DFT results

Within r2SCAN+rVV10, BiPdTe (P213) is found to have a cell volume per atom of 25.0 A^3/atom.

Within r2SCAN, Li60Ta11PO60 (C2/m) is found to have a cell volume per atom of 9.6 A^3/atom.